| Crystal | Symmetry | System | Method | E_surf [J/m^2] |
|---|---|---|---|---|
| AcCuTeO6(11-20) slab | #149 | slab thickness = 5.2 Å | PBEsol | 0.86 |